DFT (PBE) predicts that CuPt-ordered AsIn2P (+3% biaxial strain in the (0001) plane) (remark: doubtful: the gap is so narrow that the bands may be crossed or inverted) has a calculated smallest direct gap of 0.114 eV. DFT (PBE) predicts that zinc-blende SiGe [F-43m] has a shear modulus (Hill average) of 55.18 GPa, a Young's modulus (Hill average) of 132.8 GPa, an energy relative to the wurtzite structure of -13.69 meV/atom, a Poisson's ratio (Hill average) of 0.204 and a Vickers hardness (empirical estimate) of 8.332 GPa. DFT (PBE) gives 3C-gallium monophosphide (-3% biaxial strain in the (001) plane, other dimensions held) an energy relative to the unstrained cell of 23.16 meV/atom and a mean in-plane stress, positive in tension of -6.143 GPa. DFT (PBE) predicts that Al2As5Ga2In [Cm] (+1% uniaxial strain along [010]) has a hole mass (harmonic mean over directions) of 0.100 m_e, an energy relative to the unstrained cell of 0.697 meV/atom and a uniaxial stress, positive in tension of 0.931 GPa. DFT (PBE) gives Ga3InN4 [Pm] (-2% uniaxial strain along [010]) a longest distance from Ga to its first shell of neighbours of 2.018 Å and a mean transverse strain of 0.477 %. DFT (PBEsol) gives InSe4V [P21/c] (+0.5% uniaxial strain along [010]) a longest distance from Se to its first shell of neighbours of 2.913 Å and a mean transverse strain of -0.123 %. PBE+D4 gives Al2As2LaRb [Pm] a volume of 33 Å³ per atom. PBE+U gives Cr4F6O6Zn3 [I-43m] an energy of formation of -2.1 eV per atom. DFT (PBE) gives TaW [Cmmm] (+3% uniaxial strain along [010]) a longest distance from W to its first shell of neighbours of 2.871 Å and a mean transverse strain of -0.918 %. WC gives ScMg2Se3F [P-6m2] a volume of 18 Å³ per atom. DFT (PBEsol) gives O6Si2Ti [C222] (-2% uniaxial strain along [100]) a volume of 16 Å³ per atom. PBE0@PBE predicts that zinc tin trioxide [R3c] (-2.4% biaxial strain in the (0001) plane) has a calculated smallest direct gap of 3.632 eV. Experiment gives unstrained ZnSnO3 (R3c) a band gap of 3.4 eV.